{"compound": "ZrAl", "space_group": "Cmcm", "system": "site-exchange disorder, long-range order parameter S = 0.00, with 1 fully ordered and 0 fully disordered", "method": "DFT-PBEsol", "remark": "the lattice partly rebuilt itself on relaxing; a cell changed shape, which a film might not allow", "closest Al···Al contact [angstrom]": 2.48, "minimum Al–Zr nearest-neighbor distance [angstrom]": 2.65, "closest Zr···Zr contact [angstrom]": 2.69}